Computed values

With DFT-r2SCAN, we obtain for Mg4Pt5Sb4 (R3m) a colour CIELAB (L*) of 69, a colour CIELAB (a*) of 7, a colour CIELAB (b*) of -1 and a colour CIELAB (C*) of 7.
With r²SCAN+U, we obtain for chromium ruthenium oxide (CrRuO4) (Cmmm) a colour CIELAB (L*) of 56, a colour CIELAB (a*) of 2, a colour CIELAB (b*) of 5 and a colour CIELAB (C*) of 5.
With DFT-r2SCAN, we obtain for Mg6RhIn (R-3m) a colour CIELAB (L*) of 86, a colour CIELAB (a*) of 2, a colour CIELAB (b*) of 1 and a colour CIELAB (C*) of 2.
With DFT-r2SCAN, we obtain for zirconium rhodium tin silicide (Zr3Rh9Sn3Si2) (P-62m) a colour CIELAB (L*) of 76, a colour CIELAB (a*) of -1, a colour CIELAB (b*) of 1 and a colour CIELAB (C*) of 1.
Calculations on ScMn2Ni9 intermetallic (P4/mmm) with DFT-r2SCAN yield a colour CIELAB (L*) of 82, a colour CIELAB (a*) of -3, a colour CIELAB (b*) of 3 and a colour CIELAB (C*) of 4.
With DFT-r2SCAN, we obtain for Ag3Ga2Al intermetallic (Pmmn) a colour CIELAB (L*) of 89, a colour CIELAB (a*) of 1, a colour CIELAB (b*) of -1 and a colour CIELAB (C*) of 2.
Calculations on CaMg2Pt (Cmcm) with DFT-r2SCAN yield a colour CIELAB (L*) of 84, a colour CIELAB (a*) of 0.00, a colour CIELAB (b*) of 6 and a colour CIELAB (C*) of 6.
Calculations on Y2NiGe (P21/m) with DFT-r2SCAN yield a colour CIELAB (L*) of 77, a colour CIELAB (a*) of -4, a colour CIELAB (b*) of 8 and a colour CIELAB (C*) of 8.
Calculations on TaMoRhPt intermetallic (Pmmm) with DFT-r2SCAN yield a colour CIELAB (L*) of 83, a colour CIELAB (a*) of -3, a colour CIELAB (b*) of 1 and a colour CIELAB (C*) of 3.
Calculations on cesium copper gold bromide (Cs2Cu2AuBr6) (C2/m) with r²SCAN+rVV10 yield a colour CIELAB (L*) of 42, a colour CIELAB (a*) of 1, a colour CIELAB (b*) of 1 and a colour CIELAB (C*) of 2.
Calculations on mercury antimonide (HgSb2) (Cmcm) with r²SCAN+rVV10 yield a colour CIELAB (L*) of 89, a colour CIELAB (a*) of -2, a colour CIELAB (b*) of -1 and a colour CIELAB (C*) of 2.
Calculations on CaAu6Zn6 intermetallic (P6/mmm) with DFT-r2SCAN yield a colour CIELAB (L*) of 89, a colour CIELAB (a*) of 1, a colour CIELAB (b*) of 3 and a colour CIELAB (C*) of 3.
With DFT-r2SCAN, we obtain for Sc8CP3Te4 (R-3m) a colour CIELAB (L*) of 65, a colour CIELAB (a*) of 1, a colour CIELAB (b*) of -3 and a colour CIELAB (C*) of 3.
Calculations on YAu4In intermetallic (P4/mmm) with DFT-r2SCAN yield a colour CIELAB (L*) of 86, a colour CIELAB (a*) of -2, a colour CIELAB (b*) of 16 and a colour CIELAB (C*) of 16.
Calculations on strontium platinum germanide (Sr2PtGe3) (Fmmm) with DFT-r2SCAN yield a colour CIELAB (L*) of 70, a colour CIELAB (a*) of -4, a colour CIELAB (b*) of 0.00 and a colour CIELAB (C*) of 4.
Calculations on CsTl2(CO3)2 (P-1) with DFT-r2SCAN yield a colour CIELAB (L*) of 36, a colour CIELAB (a*) of 2, a colour CIELAB (b*) of -1 and a colour CIELAB (C*) of 3.